First-principles data

* Ga2PSb (P3m1), on the lattice of Al2PSb: PBE mean distance to the nearest neighbour 2.469 Å, mean distance from the Ga site to its 4 nearest neighbours 2.544 Å
* HfSiO4 (I41/amd), +1.5% shear strain between [110] and [001]: PBEsol mean distance to the nearest neighbour 1.709 Å, shortest distance from Hf to its first shell of neighbours 2.098 Å, longest distance from Hf to its first shell of neighbours 2.259 Å
* Bi2 O5 Si1 (Cmc21, no. 36), under +3.6% shear between [001] and [100]: PBE mean distance to the nearest neighbour 1.917 Å, shortest distance from O to its first shell of neighbours 1.621 Å, longest distance from O to its first shell of neighbours 2.326 Å
* hexagonal InN, +1.5% biaxial strain in (0001), no Poisson relaxation: PBEsol mean distance to the nearest neighbour 2.181 Å, shortest distance from In to its first shell of neighbours 2.181 Å, longest distance from In to its first shell of neighbours 2.184 Å
* Se1 Sn1, two-dimensional structure: LDA mean distance to the nearest neighbour 2.795 Å, height between the outermost atoms 2.420 Å, lattice constant a 5.038 Å, mean distance from the Se site to its 4 nearest neighbours 2.795 Å
* N1 Ti1 (Fm-3m, no. 225), in the HfN lattice: PBEsol mean distance to the nearest neighbour 2.251 Å, mean distance from the Ti site to its 6 nearest neighbours 2.251 Å
* Ge3SSeTe (Cm), +2.25% shear strain between [010] and [001]: PBE mean distance to the nearest neighbour 2.615 Å, shortest distance from S to its first shell of neighbours 2.503 Å, longest distance from S to its first shell of neighbours 2.604 Å
* InGa3O6 (Cm), +2.25% uniaxial strain along [010], other dimensions held: PBE mean distance to the nearest neighbour 1.919 Å, shortest distance from O to its first shell of neighbours 1.847 Å, longest distance from O to its first shell of neighbours 2.243 Å
* Se4 Ta1 Tl3 (I-43m, no. 217), in the Tl3VSe4 lattice: PBEsol mean distance to the nearest neighbour 2.671 Å, mean distance from the Ta site to its 4 nearest neighbours 2.394 Å
* Se4 Sn1 V1, two-dimensional structure, both in-plane lattice constants changed by +1.6%: PBEsol mean distance to the nearest neighbour 2.530 Å, height between the outermost atoms 3.066 Å, shortest distance from Se to its first shell of neighbours 2.473 Å, longest distance from Se to its first shell of neighbours 2.747 Å
* tetragonal CsReO4 (I41/amd): PBE (remark: doubtful) mean distance to the nearest neighbour 1.991 Å
* rock-salt ZrN (Fm-3m, no. 225): PBEsol (remark: doubtful) mean distance to the nearest neighbour 2.272 Å, mean distance from the Zr site to its 6 nearest neighbours 2.272 Å
* Pd1 Pt1 S2 Se2, two-dimensional structure, both in-plane lattice constants changed by -0.8%: PBE mean distance to the nearest neighbour 2.298 Å, height between the outermost atoms 6.184 Å, shortest distance from S to its first shell of neighbours 2.284 Å, longest distance from S to its first shell of neighbours 2.354 Å
* ordered MoS1.5Se0.5 (P-3m1, no. 164), under +4.5% shear between [1-100] and [11-20]: PBE+D3(BJ) mean distance to the nearest neighbour 2.405 Å, shortest distance from Mo to its first shell of neighbours 2.382 Å, longest distance from Mo to its first shell of neighbours 2.532 Å
* WS2, sheet, -0.8% biaxial strain in its plane: r²SCAN mean distance to the nearest neighbour 2.405 Å, height between the outermost atoms 3.137 Å, shortest distance from W to its first shell of neighbours 2.405 Å, longest distance from W to its first shell of neighbours 2.405 Å
* Cr2 O3 (R-3c, no. 167), under +2.4% shear between [11-20] and [1-100]: LDA mean distance to the nearest neighbour 1.903 Å, shortest distance from Cr to its first shell of neighbours 1.900 Å, longest distance from Cr to its first shell of neighbours 1.979 Å
* H3 O3 Y1 (P63/m, no. 176), in the GdH3O3 lattice: PBE mean distance to the nearest neighbour 1.184 Å, mean distance from the Y site to its 15 nearest neighbours 2.601 Å
* TiSi6C7 (R3m), +1.5% uniaxial strain along [0001], other dimensions held: PBEsol mean distance to the nearest neighbour 1.906 Å, shortest distance from C to its first shell of neighbours 1.894 Å, longest distance from C to its first shell of neighbours 2.085 Å
* ordered In0.5Ga0.5Sb (P3m1, no. 156), +2% [1-100] uniaxial strain, lateral dimensions fixed: PBE mean distance to the nearest neighbour 2.758 Å, shortest distance from In to its first shell of neighbours 2.837 Å, longest distance from In to its first shell of neighbours 2.885 Å
* As3 Ga6 P2 Sb1 (Cm, no. 8), under +2.25% shear between [100] and [010]: r²SCAN mean distance to the nearest neighbour 2.417 Å, shortest distance from P to its first shell of neighbours 2.358 Å, longest distance from P to its first shell of neighbours 2.432 Å
* Hf1 Si1 (Cmmm, no. 65), in the TiSi lattice: PBEsol mean distance to the nearest neighbour 2.617 Å, mean distance from the Hf site to its 12 nearest neighbours 2.720 Å
* Mo1 O6 W2, two-dimensional structure: PBEsol mean distance to the nearest neighbour 2.021 Å, height between the outermost atoms 2.446 Å, lattice constant a 2.804 Å, lattice constant b 14.57 Å, mean distance from the O site to its 3 nearest neighbours 2.028 Å
* Mo2 Ta1 W2 (Fmm2, no. 42), under +0.75% shear between [001] and [100]: PBE mean distance to the nearest neighbour 2.733 Å, shortest distance from W to its first shell of neighbours 2.731 Å, longest distance from W to its first shell of neighbours 3.248 Å
* O2 Rh1 S2 Sr2 (Imm2, no. 44), +1.5% [001] uniaxial strain, lateral dimensions fixed: PBE mean distance to the nearest neighbour 2.306 Å, shortest distance from S to its first shell of neighbours 2.354 Å, longest distance from S to its first shell of neighbours 2.649 Å
* Co1 Fe4 Ni4 Pt1 (Pm, no. 6), +4.5% biaxial strain in (001), no Poisson relaxation: PBE mean distance to the nearest neighbour 2.561 Å, shortest distance from Ni to its first shell of neighbours 2.540 Å, longest distance from Ni to its first shell of neighbours 2.697 Å
* Al3 As4 In3 N2 (P3m1, no. 156), in the In3Al3N2P4 lattice: PBEsol mean distance to the nearest neighbour 2.233 Å, mean distance from the As site to its 4 nearest neighbours 2.428 Å
* P2 Zr1 (P6/mmm, no. 191), in the YP2 lattice: PBEsol mean distance to the nearest neighbour 2.590 Å, mean distance from the Zr site to its 12 nearest neighbours 3.011 Å
* Ag1 Au1 Ni4 Sn2 (P4/mmm, no. 123), +1.5% biaxial strain in (001), no Poisson relaxation: PBE mean distance to the nearest neighbour 2.707 Å, shortest distance from Ni to its first shell of neighbours 2.703 Å, longest distance from Ni to its first shell of neighbours 2.718 Å
* Al1 Ga5 Se6, two-dimensional structure, both in-plane lattice constants changed by -1.5%: PBE mean distance to the nearest neighbour 2.465 Å, height between the outermost atoms 4.900 Å, shortest distance from Ga to its first shell of neighbours 2.475 Å, longest distance from Ga to its first shell of neighbours 2.519 Å
* Mo1 S2 Te2 W1, two-dimensional structure, both in-plane lattice constants changed by +1.2%: r²SCAN mean distance to the nearest neighbour 2.513 Å, height between the outermost atoms 3.629 Å, shortest distance from W to its first shell of neighbours 2.393 Å, longest distance from W to its first shell of neighbours 2.393 Å
* Cu7 In1 O4 (P2/m, no. 10), +3% biaxial strain in (100), no Poisson relaxation: PBE mean distance to the nearest neighbour 1.952 Å, shortest distance from Cu to its first shell of neighbours 1.875 Å, longest distance from Cu to its first shell of neighbours 1.935 Å
* O5 Sc2 Zn2 (P63/mmc, no. 194), -2.25% biaxial strain in (11-20), no Poisson relaxation: PBE mean distance to the nearest neighbour 1.980 Å, shortest distance from Zn to its first shell of neighbours 1.951 Å, longest distance from Zn to its first shell of neighbours 2.020 Å